First-principles data

| Compound | Symmetry | Theory | Result |
|---|---|---|---|
| Ca2Zn2Ge3 | Cmcm | r2SCAN | unscreened plasma energy of free electrons 2.80 eV; least unscreened plasma energy over polarisations 1.99 eV; lowest plasmon 14.05 eV; sunlight absorbed by an opaque piece 47 %; daylight through a 10 nm film 20 %; width of hyperbolic range 0.00 eV |
| tetragonal cesium tetrachlorochromate(II) (Cs2CrCl4) | I4/mmm | r2SCAN+U+rVV10 | unscreened plasma energy of free electrons 1.30 eV; least unscreened plasma energy over polarisations 0.10 eV; lowest plasmon 0.68 eV; interband onset 0.69 eV; width of clear window above plasmon 0.01 eV; sunlight absorbed by an opaque piece 91 % |
| orthorhombic Sc4SbTe3 | Cmmm | r2SCAN+rVV10 | unscreened plasma energy of free electrons 3.99 eV; least unscreened plasma energy over polarisations 3.74 eV; lowest plasmon 16.85 eV; sunlight absorbed by an opaque piece 57 %; daylight through a 10 nm film 56 %; width of hyperbolic range 0.00 eV |
| monoclinic Y5CS5 | C2/m | r2SCAN | unscreened plasma energy of free electrons 2.97 eV; least unscreened plasma energy over polarisations 2.65 eV; lowest plasmon 1.26 eV; width of clear window above plasmon 0.55 eV; sunlight absorbed by an opaque piece 72 %; daylight through a 10 nm film 67 % |
| monoclinic Pd6CuGa5 | P2/m | r2SCAN | unscreened plasma energy of free electrons 7.06 eV; least unscreened plasma energy over polarisations 6.90 eV; lowest plasmon 13.41 eV; plasmonic quality −ε1/ε2 at 633 nm 1.1; sunlight absorbed by an opaque piece 29 %; daylight through a 10 nm film 51 % |
| tetragonal Mn3FeN4 | I-42m | r2SCAN | unscreened plasma energy of free electrons 1.69 eV; least unscreened plasma energy over polarisations 1.36 eV; lowest plasmon 9.83 eV; sunlight absorbed by an opaque piece 50 %; daylight through a 10 nm film 26 %; width of hyperbolic range 0.00 eV |
| cubic ThTl3 | Pm-3m | r2SCAN | unscreened plasma energy of free electrons 6.47 eV; lowest plasmon 11.10 eV; plasmonic quality −ε1/ε2 at 633 nm 0.87; sunlight absorbed by an opaque piece 29 %; daylight through a 10 nm film 27 %; mean interband ε2 from 800 to 2500 nm 39 |
| tetragonal Ca2Ir3PdGa4 | P-4m2 | r2SCAN | unscreened plasma energy of free electrons 4.05 eV; least unscreened plasma energy over polarisations 3.43 eV; lowest plasmon 13.74 eV; plasmonic quality −ε1/ε2 at 633 nm 0.29; sunlight absorbed by an opaque piece 37 %; daylight through a 10 nm film 23 % |
| monoclinic Mg3PtGa3 | C2/m | r2SCAN | unscreened plasma energy of free electrons 5.15 eV; least unscreened plasma energy over polarisations 3.76 eV; lowest plasmon 13.97 eV; plasmonic quality −ε1/ε2 at 633 nm 0.41; sunlight absorbed by an opaque piece 30 %; daylight through a 10 nm film 19 % |
| monoclinic Sc2AuZn2 | Cm | r2SCAN | unscreened plasma energy of free electrons 2.53 eV; least unscreened plasma energy over polarisations 2.07 eV; lowest plasmon 12.73 eV; plasmonic quality −ε1/ε2 at 633 nm 0.39; sunlight absorbed by an opaque piece 39 %; daylight through a 10 nm film 33 % |
| cubic NiPtCuSn | F-43m | r2SCAN | unscreened plasma energy of free electrons 7.01 eV; lowest plasmon 13.29 eV; plasmonic quality −ε1/ε2 at 633 nm 0.15; sunlight absorbed by an opaque piece 37 %; daylight through a 10 nm film 36 %; mean interband ε2 from 800 to 2500 nm 8.5 |
| hexagonal Ta5Ge3B | P63/mcm | r2SCAN | unscreened plasma energy of free electrons 3.72 eV; least unscreened plasma energy over polarisations 3.41 eV; lowest plasmon 21.74 eV; sunlight absorbed by an opaque piece 41 %; daylight through a 10 nm film 22 %; width of hyperbolic range 0.00 eV |